Crystal	Symmetry	Case	Functional	Remark	Result
Ag2WO4	Pnnm	-	r2SCAN with independent particles and HSE06's gap, at long wavelengths	-	zero-frequency birefringence at the independent-particle level 0.087; long-wavelength refractive index (IPA) 2.18
orthorhombic BaNd2MnSeS4	Pnma	-	DFT-r2SCAN	4f moments left out	maximum local magnetic moment 4.19 μB; magnetization 0.00 T; FM stabilisation energy against the most favourable competing order -10 meV per magnetic atom
cubic WN	Pm-3m	spin-orbit: if heavy	the Boltzmann equation for a metal (r2SCAN, scaled by Ziman's formula, with PBEsol's spin-orbit correction)	-	phonon-limited resistivity at 77 K from the Ziman formula (r2SCAN, including any spin-orbit correction) 3.10 μΩ·cm
tetragonal TiNb4O5	P4/mmm	-	DFT-r2SCAN	-	E_f -2.3 eV/atom